Simulation summary

According to PBEsol, Pd5YSi [P4/mmm] has a volume per atom of 15.9 Å^3/atom.